Simulation summary

Calculations on ZrCdGa2 (P4/mmm) (at 1.5 GPa) with HISS yield a calculated energy band gap of 0.00 eV.

Calculations on Na3MoO3F3 (R3) (-1.5% (0001) biaxial strain) with r²SCAN yield a calculated energy band gap of 4.45 eV.

With HSE, we obtain for ordered Sn0.9Si0.1 (R3m) a calculated energy band gap of 0.00 eV.

Calculations on SrHg2Ga2 (I4/mmm) with r²SCAN+rVV10 yield a calculated energy band gap of 0.00 eV.

Calculations on AlB2P2As (I-4m2) with revM11 yield a calculated energy band gap of 5.72 eV.

Calculations on ScPd4ZnGa2 (P4/mmm) with HSE yield a calculated energy band gap of 0.00 eV.

Calculations on Al2WO6 (P-31m) with GGA-PBEsol yield a calculated energy band gap of 2.43 eV.

With r²SCAN+D3(BJ)-ATM+SOC, we obtain for ordered Cd0.6Zn0.4Se0.4Te0.6 (Imm2) (+2% (010) biaxial strain) a calculated energy band gap of 0.74 eV.

Measurements on HfS2 (P-3m1) find a band gap of 1.96 eV. Calculations on 1T-HfS2 (P-3m1) with HSE06+D3(BJ) yield a calculated energy band gap of 1.84 eV.

Calculations on ZrTiN2O (C2/m) with MS-B86bl yield a calculated energy band gap of 0.85 eV.

With r²SCAN, we obtain for Mo2Ge3 (I4/mmm) a calculated energy band gap of 0.00 eV.

Calculations on SnPbSe2 (P63mc) with HSE yield a calculated energy band gap of 0.82 eV.

Calculations on ZrVPb (I4/mmm) with DFT-LDA yield a calculated energy band gap of 0.00 eV.

With GGA-PBEsol, we obtain for BaSrBi2O2S3 (Cm) a calculated energy band gap of 1.50 eV.

Calculations on BaCa2MgO (P4/mmm) with HSE yield a calculated energy band gap of 0.00 eV.

Calculations on Gd2Si2O7 (C2/m) (under an applied pressure of 20 GPa) with DD-r²SCANH yield a calculated energy band gap of 6.97 eV.

With mBJ, we obtain for PbZnSe2 (Pmn21) (using the HgZnSe2 cell parameters) (remark: doubtful: a control may not isolate what it is meant to, or may not be quite as described) a calculated energy band gap of 1.40 eV.

With HSE, we obtain for kutnahorite (CaMnC2O6) a calculated energy band gap of 5.48 eV.

With HSE, we obtain for ordered Rb0.6Na0.4I (Immm) a calculated energy band gap of 4.34 eV.

With rev-vdW-DF2, we obtain for La3YS6 (P3m1) (-1.5% (11-20) biaxial strain) a calculated energy band gap of 2.09 eV.

With r²SCAN, we obtain for K2Al2Po3Te (Fmm2) a calculated energy band gap of 1.76 eV.

Experimentally, unstrained SrGa2O4 (phase not stated) has an optical gap of 4.7 eV (optical absorption). Calculations on SrGa2O4 (P21/m) (using the SrIn2O4 cell parameters) with r²SCAN0 yield a calculated energy band gap of 4.73 eV.

Calculations on NbOIBr (P1) with DD-r²SCANH yield a calculated energy band gap of 2.14 eV.

Calculations on ordered Mg0.5Zn0.5S (P3m1) with HSE yield a calculated energy band gap of 3.67 eV.